Calculations on PtRu$_{5}$ (Pmmn, No. 59) with DFT-r2SCAN yield a lattice constant a of 2.724 Å, a lattice constant b of 12.93 Å, a lattice constant c of 4.712 Å, a density of 14.02 g/cm³, a mean distance to the nearest neighbour of 2.630 Å and a shortest distance between two atoms of 2.590 Å.
Calculations on $\mathrm{Mg_{Al}}$ (site 1 of 3) in Al$_{3}$Ga$_{2}$InN$_{6}$ (P3m1, No. 156) (11.1% Mg doping) with DFT-PBEsol yield a lattice constant a of 3.217 Å, a lattice constant c of 15.59 Å, a mean distance from the doped site to its 4 nearest neighbours of 2.078 Å and a change in volume per atom of 0.789 %.
With DFT-PBEsol, we obtain for ordered Sn$_{0.9}$Si$_{0.1}$ (Cm, No. 8) a lattice constant a of 7.875 Å, a lattice constant b of 4.547 Å and a lattice constant c of 18.78 Å.
With DFT-PBE, we obtain for SnAgLiAs$_{2}$ (P$\bar{4}$m2, No. 115) a lattice constant a of 4.440 Å, a lattice constant c of 6.018 Å, a density of 5.365 g/cm³, a mean distance to the nearest neighbour of 2.673 Å and a mean distance from As to its 6 nearest neighbours of 2.700 Å.
Calculations on $\mathrm{N_{C}}$ (next to 2 Ta and 4 Zr) in Ta$_{2}$ZrC$_{3}$ (Pmmn, No. 59) (16.7% N doping) with DFT-r2SCAN yield a lattice constant a of 3.198 Å, a lattice constant b of 4.529 Å, a lattice constant c of 9.609 Å, a mean distance from the doped site to its 6 nearest neighbours of 2.299 Å and a change in volume per atom of -1.048 %.
Calculations on $\mathrm{Au_{Cu}}$ in Al$_{4}$CuPt$_{3}$ (R3, No. 146) (1-in-4 replacement) with DFT-r2SCAN yield a lattice constant a of 6.875 Å, a lattice constant c of 8.455 Å, a mean distance from the doped site to its 7 nearest neighbours of 2.655 Å and a change in volume per atom of 1.141 %.
With DFT-PBEsol, we obtain for Pd$_{3}$Ni$_{5}$Si$_{2}$Ge$_{6}$ (Pm, No. 6) (remark: doubtful: the k-mesh, or the interpolation on it, may be too coarse) a lattice constant a of 5.403 Å and a lattice constant b of 3.471 Å.
Calculations on $\mathrm{Sn_{P}}$ (5-fold site) in AgP$_{2}$ (P2$_{1}$/c, No. 14) (1-in-16 replacement) with DFT-PBEsol yield a lattice constant a of 6.345 Å, a lattice constant b of 5.048 Å, a lattice constant c of 7.758 Å, a mean distance from the doped site to its 5 nearest neighbours of 2.658 Å and a change in volume per atom of 2.731 %.